Simulation summary

With HISS+SOC, we obtain for AlSc3O (space group No. 221) a theoretical energy band gap of 0.00 eV. Calculations on NbSrNO2 (space group No. 99) (+3% shear strain between [100] and [001]) with r2SCAN yield a mean nearest-neighbor separation of 2.046 angstrom, a smallest first-neighbour distance of nitrogen of 1.799 angstrom and a longest N–X distance (X = first-shell neighbor) of 1.799 angstrom. Calculations on InPt2Zn (space group No. 25) (+0.5% biaxial strain in the (010) plane) with rMS-RPBEl yield a D(E) averaged from about 0.2 eV below to about 0.2 eV above EF of 0.267 states/eV per atom, a Fermi velocity averaged over the Fermi surface of 10.50 10⁵ m/s, a strain energy of 0.650 meV per atom and an average in-plane stress (tensile positive) of 1.184 GPa. Calculations on CaRaSe2 (space group No. 166) with HISS yield a volume of 32.5 A^3/atom. Calculations on Zn4CuLiLa2 (space group No. 38) with PBEsol yield a volume of 18.8 A^3/atom. Calculations on SnGe2SiO8 (space group No. 10) with r2SCAN yield a volume of 9.6 A^3/atom. Calculations on Sn2Sc2O7 (space group No. 12) with HSE06 yield a theoretical density of 4.619 g cm⁻³, a mean nearest-neighbor separation of 1.962 angstrom, a unit-cell parameter a of 6.516 angstrom, a lattice parameter b of 9.205 angstrom, a cell length c of 5.373 angstrom and a lattice parameter β (conventional cell) of 101.4 degrees. Calculations on MgSc2O4 (space group No. 160) with r2SCAN+D3(BJ)-ATM yield a theoretical energy band gap of 3.41 eV. Calculations on MoZr3Hf2N6 (space group No. 189) with PBEsol yield a softest optical mode frequency at q = 0 (negative if unstable) of 148.7 cm⁻¹, a phonon-induced electrical resistivity parallel to the basal plane at 300 K of 62.20 micro-ohm cm, a c-axis ρe-ph at 300 K of 20.06 micro-ohm cm, an EPC constant λ of 0.489 and an electron mean free path λ (300 K) of 4.126 nm. Calculations on Ru2Nb (space group No. 187) with HSE06 yield a heat of formation of 0.05 eV atom⁻¹. Calculations on Rb2AsOF5 (space group No. 107) with AM05 yield a volume of 18.4 A^3/atom. With PBEsol, we obtain for FrCsAt2 (space group P4/mmm) (remark: doubtful) a hole effective mass (harmonic mean over directions) of 0.748 m_0. Calculations on Mg3Ga3Si2TaO14 (space group P321) with r2SCAN yield a theoretical minimum direct energy gap of 4.503 eV. Calculations on rock salt zirconium carbide (space group No. 225) with HSEsol yield a theoretical energy band gap of 0.00 eV. Calculations on seleninyl fluoride (space group No. 11) with HSE06+D3 (remark: without LO-TO splitting) yield an ω_max(Γ) of 1049 cm⁻¹. With PET-OMat-S (machine-learned potential), we obtain for ZnCsSb (space group No. 216) a softest optical mode frequency at q = 0 (negative if unstable) of 68.80 cm⁻¹. Calculations on Ge2S2SeTe (space group No. 156) with rMS-RPBEl yield a D(E) averaged from about 0.2 eV below to about 0.2 eV above EF of 0.371 states/eV per atom. Calculations on VCrB2 (space group Amm2) (at 2.5 GPa) with PET-MAD-S 1.6 (machine-learned potential) yield a softest optical mode frequency at q = 0 (negative if unstable) of 280.9 cm⁻¹. With r2SCAN, we obtain for SnMg2Cs2Te4 (space group No. 12) an electron effective mass of 0.45 m_0. Calculations on AlGaB2P4 (space group No. 6) (-2.4% biaxial strain in the (100) plane, other dimensions held) with PBE0 yield a theoretical energy band gap of 1.61 eV. Calculations on Mg2SSe (space group No. 156) with PET-OMat-S (machine-learned potential) yield a total energy with respect to the R-3m structure of -11.22 meV per atom. With r2SCAN, we obtain for Al4ScCuO8 (space group No. 160) an electron effective mass of 0.47 m_0. Calculations on Ga2SeS (space group No. 160) (+2% biaxial strain in the (0001) plane) with r2SCAN+D3(BJ) yield a unit-cell parameter a of 3.739 angstrom, a cell length c of 23.30 angstrom, a theoretical density of 4.423 g cm⁻³, a mean nearest-neighbor separation of 2.410 angstrom, a smallest first-neighbour distance of selenium of 2.450 angstrom and a longest Se–X distance (X = first-shell neighbor) of 2.450 angstrom. Calculations on AlAuS2 (space group No. 49) with GW (G₀W₀@HSE06) yield a theoretical energy band gap of 2.33 eV.